First-principles data

According to HISS, a Si monovacancy near the SiO2/Si(001) interface (model 3) (3.4 Å into the Si from interface 1, at a site bonded to 4 Si) (remark: one site in one model; one charge is only metastable; includes a wider rearrangement of the stack; the same calculation in HSE06 missed its lab check) has a defect level (-1/-2) above E_V of silicon of 1.64 eV.